dimerized Si(100) (2×1) with one Si-H bond on every dimer atom vs. a-SiO2 with [OH] = 4.1 nm⁻², initial uptake of HfI4 with no inhibitor, at 10 Pa precursor by transition-state theory on HSE06-D3(BJ)//r²SCAN+rVV10 (no better than guessing on published processes) (remark: r2SCAN+rVV10 missed its lab check on sticking probabilities; first steps on ideal surfaces, not a film's selectivity; one patch of a glass that a learned potential made; the limits are for a further step that takes 1 s or no time; the reference surface relaxed to a lower form; the slab has a lower form; this approach missed its lab check on selectivity) => lower limit of the log10 uptake rate ratio (H-terminated Si/SiO2) at 150 °C -14.0, lower limit of the log10 uptake rate ratio (H-terminated Si/SiO2) at 250 °C -12.4, lower limit of the log10 uptake rate ratio (H-terminated Si/SiO2) at 350 °C -11.2, upper limit on the base-10 logarithm of the ratio of precursor uptake rates on hydrogen-passivated silicon versus SiO2 at 150 °C -6.9, upper limit on the base-10 logarithm of the ratio of precursor uptake rates on hydrogen-passivated silicon versus SiO2 at 250 °C -6.6, upper limit on the base-10 logarithm of the ratio of precursor uptake rates on hydrogen-passivated silicon versus SiO2 at 350 °C -6.4